DFT results

orthorhombic AgGaSeS (space group I2_12_12_1) by DFT (r2SCAN) → slope of Eg versus pressure 55.2 meV/GPa, theoretical ∂Eg/∂(ln V) -3.39 eV, theoretical logarithmic volume derivative of the minimum direct bandgap -3.39 eV, bulk modulus under hydrostatic loading 61.4 GPa
monoclinic Fe2Ni6Ir (space group C2/m) by DFT (r2SCAN) → theoretical energy band gap 0.0 eV
monoclinic Li2CeNpS4 (space group P2/m) by DFT (r2SCAN) → hole effective mass along [010] 19 m₀
monoclinic (NH4)2HAsO4 (space group P2_1/c) by r²SCAN+rVV10 → average partial charge on nitrogen by Bader partitioning -1.24 e, average partial charge on hydrogen by Bader partitioning 0.53 e, average partial charge on arsenic by Bader partitioning 2.80 e, average partial charge on oxygen by Bader partitioning -1.26 e
Tl2Zn3TcF12 (space group R-3m) by DFT (r2SCAN) → ⟨μ_spin(Tc)⟩ including induced moments 3 Bohr magnetons
orthorhombic PaTl3Po4 (space group Cmmm) by r²SCAN+rVV10 → electron effective mass along the c axis 5.1 m₀, electron effective mass along a 6.8 m₀, electron effective mass me* along the b direction 28 m₀
hexagonal Sc2Zn6Ge3 (space group P-62m) by DFT (r2SCAN) → Sc 3d contribution to N(EF) in states per eV per Sc atom 0.49, Zn 3d contribution to N(EF) in states per eV per Zn atom 0.005, Ge 4s contribution to N(EF) in states per eV per Ge atom 0.014, Ge 4p contribution to N(EF) in states per eV per Ge atom 0.10
tetragonal KPaOS2 (space group P4/mmm) by r²SCAN shifted to the HSE06 gap → theoretical optical absorption onset relative to Eg 0.11 eV, E_onset (direct absorption, α = 10/μm) 2.59 eV, 589 nm absorption coefficient due to k-conserving transitions 0.00 per μm, ideal solar cell efficiency for a 0.5 μm thick absorber with direct absorption only 12.7 %